We ran r²SCAN molecular dynamics on one impact of a neutral 50 eV Ar atom on α-cristobalite SiO2(101) with 4.9 single silanols per nm², after adding 2.5 HCl per nm² (incident along the normal, on a line that passes 1.64 Å from O 0.3 Å below the top and 1.97 Å from H at the top, slab at 0 K, depths below the host's highest atom, negative above it) (remark: one trajectory, not a mean) and found that its distance from the projectile to its nearest atom (at 0.8 fs) is 3.30 Å, its distance from the projectile to its nearest atom (at 5 fs) is 2.98 Å, its distance from the projectile to its nearest atom (at 9.2 fs) is 2.79 Å, its distance from the projectile to its nearest atom (at 13.4 fs) is 2.74 Å, its distance from the projectile to its nearest atom (at 17.6 fs) is 2.37 Å and its distance from the projectile to its nearest atom (at 21.8 fs) is 2.00 Å.